DFT results

PBE+D3(BJ) gives phosphorus incorporated on the selenium sublattice (P_Se) (next to 3 Ta) in hexagonal MoTaSe₄ in P6̄m2, hexagonal (1 in 16) a density of electronic states g(E) within roughly 0.4 eV on either side of the Fermi level of 0.373 states/eV per atom.